DFT results

HfSi₅C₆ (No. 156) by PBE+rVV10L (remark: doubtful: it includes the strain energy of another functional's geometry) => ΔE_f -0.2 eV per atom